With GGA-PBEsol, we obtain for ScTi<sub>2</sub>Ge<sub>2</sub>N<sub>6</sub> in R-3m an energy of formation of -1.11 eV/atom. Calculations on the (101) surface of ZrSn2Se4 in C2/m with r²SCAN+rVV10 yield a surface energy of 0.20 J/m2. Calculations on the Mg<sub>4</sub>B<sub>6</sub>O<sub>13</sub> (211) surface in I-43m with r2SCAN meta-GGA yield a surface energy of 1.46 J/m2. Calculations on Nb6SnBi in Pm-3 with r2SCAN meta-GGA yield an energy of formation of -0.14 eV/atom. With PBEsol, for the best-conducting or the mean polarisation, we obtain for La2AlI3 in P-3m1 (wavelength: 555, thickness: 200) (remark: above a zero of ε1 at 0.97 eV that is too damped to count) an energy of the lowest plasmon for the best-conducting or the mean polarisation of 14.19 eV. Calculations on SrLa<sub>2</sub>Ta<sub>2</sub>O<sub>3</sub>N<sub>4</sub> in Cmc2<sub>1</sub> with rev-vdW-DF2 yield an energy of formation of -2.26 eV/atom. Calculations on ZnN<sub>2</sub>O<sub>2</sub>F<sub>4</sub> in P2<sub>1</sub>/c with r²SCAN+rVV10 yield a volume of 11.7 Å³/atom. Calculations on KBa<sub>11</sub>Ru<sub>3</sub>OsH<sub>24</sub>O<sub>3</sub>F in Pm with r²SCAN with the gap of HSE06, with independent particles yield a film's extinction coefficient k at 193 nm of 1.24 and a film's refractive index n at 193 nm of 2.25. With r²SCAN+rVV10, we obtain for PdTe<sub>5</sub> in P-3m1 a net moment of 0.00 μB/atom. Calculations on MgIn<sub>2</sub>SiP<sub>4</sub> in I-4 with r²SCAN+rVV10 yield a density of 3.67 g/cm³, an energy above competing phases of 19 meV/atom and a cohesive energy of 3.68 eV/atom. With r2SCAN meta-GGA, we obtain for the Bi<sub>4</sub>Pt<sub>4</sub>O<sub>13</sub> (311) surface in F-43m a surface energy of 0.98 J/m2. Calculations on LuHfPO<sub>2</sub> in P3m1 with DD-r²SCANH with spin-orbit coupling yield an excess of the least direct gap over the band gap by DD-r2SCANH of 0.43 eV. Calculations on Na<sub>3</sub>Mg<sub>6</sub>Sc(PO<sub>4</sub>)<sub>6</sub> in R-3c with r2SCAN meta-GGA yield a net moment of 0.00 μB/atom. With r2SCAN meta-GGA, we obtain for the BeIn<sub>2</sub>SnAs<sub>2</sub>P<sub>2</sub> (112) surface in Fmm2 a surface energy of 0.75 J/m2. With r²SCAN+rVV10, we obtain for SmHgW<sub>2</sub>O<sub>8</sub> in P-1 a volume of 17.5 Å³/atom. With GGA-PBEsol, we obtain for Ba<sub>2</sub>Re<sub>2</sub>O<sub>9</sub> in P4/nmm an energy of formation of -2.23 eV/atom. With phonons at Γ and the response to a field (r²SCAN+rVV10), we obtain for Au<sub>2</sub>SbAsTe<sub>2</sub> in Cc (temperature: 600, bands: hse06, carriers: electrons, doping: 19) a static permittivity, as AMSET was given it of 38.6 and a polar phonon's effective energy of 13 meV. Calculations on D03 TaW<sub>3</sub> with r2SCAN meta-GGA yield a net moment of 0.00 μB/atom. Calculations on Zn4Sb2Te3 in P2221 with r²SCAN+rVV10 yield a volume of 29.6 Å³/atom. With r²SCAN+rVV10, we obtain for the MgBr<sub>2</sub>·6H<sub>2</sub>O (111) surface in C2/m (remark: perhaps lowered by a distortion) a surface energy of 0.18 J/m2. Calculations on Mg<sub>2</sub>PdO<sub>4</sub> in Cmmm with r2SCAN meta-GGA yield an energy of formation of -1.97 eV/atom. With r2SCAN meta-GGA, we obtain for Lu<sub>2</sub>Cu<sub>4</sub>O<sub>5</sub> in P2<sub>1</sub>/m an energy of formation of -1.98 eV/atom. Calculations on Y<sub>2</sub>Si<sub>7</sub>O<sub>2</sub> in R-3m with HSE06 hybrid DFT yield a calculated least direct gap of 1.54 eV. With r2SCAN meta-GGA, we obtain for Li<sub>6</sub>Zn<sub>2</sub>Ta<sub>5</sub>Sb<sub>5</sub>O<sub>30</sub> in P1 a bulk modulus of 154 GPa.